First-principles data

| formula | symmetry | system | functional | result |
|---|---|---|---|---|
| Y4HfRh5 (110) | P4/mmm | 9.4 Å film | r2SCAN meta-GGA | density of states within about 0.2 eV of the Fermi level 0.658 states/eV per atom |
| Rh4Co5 (110) | I4/mmm | 10.8 Å film | HISS | density of states within about 0.2 eV of the Fermi level 0.250 states/eV per atom; spin polarisation near the Fermi level -35.31 %; largest spin moment on one atom 2.402 μB |